Compound & System & Method & Molar entropy at 298 K and 1 bar referenced to the isolated reactants [J/(mol K)] & Hirshfeld charge of the first reactant fragment [e] \\
\hline
post-reaction complex of the ligand exchange HfH2(CH3O)2 + SiH4 → HfH3(CH3O) + SiH3OCH3 in the gas phase & 2S+1 = 1 & ωB97X-D3(BJ) & -152.7 & 0.03 \\